Computed values

We ran HSE06 on r2SCAN geometries on an O atom (bonded to 1 In, 1 Ga and 1 Zn; to 1 Ga and 2 Zn without the defect; 3.86 Å from the defect) at interstitial H (charge +1; as a hydroxyl; nearest metals Ga at 2.4 Å, In at 2.6 Å, Zn at 2.7 Å, Zn at 2.7 Å and Ga at 2.9 Å) in amorphous InGaZnO4 generated with a cooling rate of 3 K/ps (remark: such values missed their lab check; a learned potential made the glass) and found that its C_Q(¹⁷O) is 5.58 MHz.